With DFT-LDA, we obtain for wurtzite GaN doped with 16.7% Y on the cation sites ((0001) film, in-plane biaxial strain +1%, a single quasi-random Ga40Y8N48 configuration) (remark: not checked against measurements) a static k value perpendicular to the c-axis at fixed strain of 11.09 and a static dielectric constant along c at fixed strain of 13.26. With r2SCAN meta-GGA, we obtain for an O atom (bonded to 2 In and 1 Ga; 3.55 Å from the defect) at interstitial H (charge -1; as a hydroxyl; nearest metals Zn at 2.6 Å, In at 2.7 Å, In at 2.7 Å, Ga at 3.0 Å and Ga at 3.3 Å) in low-density amorphous InGaZnO4 (5.24 g/cm³) (remark: not checked against measurements; a learned potential made the glass; metals trap two of the electrons, and in HSE06 such forms are almost never as stable as charge +1; includes a lasting rearrangement of the glass; without the cell's charged background, about 0.2 eV higher per unit of positive charge; with the core hole its sign may differ) an initial-state oxygen 1s core-electron binding energy minus its mean value in the film without defects of 0.14 eV and an initial-state chemical shift of the O 1s XPS binding energy from the same atom's defect-free value of -0.13 eV. Calculations on an adsorbed cobalt cluster of 2 atoms on clean monoclinic HfO2(-111) (lowest total energy among the structures sampled, no cluster-surface reaction) with DFT (PBEsol) (remark: the same calculation in r2SCAN+rVV10 missed its lab check) yield an energy per atom above the bulk-metal reference of 2.68 eV and a mean adsorption energy per atom relative to free atoms (positive = exothermic) of 3.14 eV. With HISS, we obtain for V_O defect in the interface region of SiO2 on Si(001) (0.0 Å into the Si from interface 1, total charge 0, reaction: Si-Si + H2 → Si-H + H-Si) (remark: one path at one site in one model; the reactants have a lower arrangement; the products have a lower arrangement; not checked against measurements) an energy of reaction (final minus initial state) of -0.27 eV. Calculations on the decomposition of adsorbed SiOC(CH3)(CHC(CH3)(O)) to adsorbed acetylacetonate and adsorbed atomic silicon on the (211) surface of iridium (acac: acetylacetonate) with r²SCAN+rVV10//rev-vdW-DF2 (remark: the same calculation in rev-vdW-DF2 missed its lab check; a much lower path may exist; an earlier saddle may be higher; no saddle, and the path may rise further) yield an activation energy along the proposed path, from the adsorbed reactant of 1.48 eV. With RPBE//r²SCAN+rVV10, we obtain for the reaction GeH4(g) → GeH3* + H* (dissociative adsorption) at the two atoms of one dimer (bare Si and bare Si) on clean Si0.25Ge0.75(001)-(2×1) at the in-plane lattice constant of Si (−3.0% strain) (periodic surface cell, 2.36 nm²) (remark: not checked against measurements; one random arrangement of the alloy) an adsorption energy before reaction (negative if bound) of 0.18 eV and a reaction energy relative to the separated reactants, product at the best site found of -1.64 eV. Calculations on the reaction [C2H5O]* + MoCl5 → Cl* + [C2H5O]MoCl4 at a full inhibitor layer of ethanol (bound by EtOH + OH* → C2H5O* + H2O; 4.7 per nm²) on a-Ta2O5 with a surface OH coverage of 4.7 per nm² (surface cell area 1.27 nm², p = 10 Pa) with transition-state theory on HSE06-D3(BJ)//r²SCAN+rVV10 (remark: not checked against measurements; in the adsorbed product the ligand only bridges to the surface; one patch of a glass that a learned potential made; the slab has a lower form; with estimated vibrations) yield a −k_B d ln k_des/d(1/T) of the gaseous product at 400 °C of 0.97 eV and a log10 of the desorption rate constant of the gaseous product in s⁻¹ at 400 °C of 11.2. Calculations on the reaction aniline → C6H7N* (in which its C bonds to the surface's O) on ruthenium (0001) surface with an ordered (2×2) oxygen adlayer in hcp hollows at 1/4 monolayer coverage (simulation cell cross-section 1.01 nm²) with r²SCAN+rVV10 (remark: this method missed its lab check on barriers) yield a transition-state energy relative to the adsorbed state of 1.16 eV and a transition-state energy relative to the separated reactants of -0.62 eV.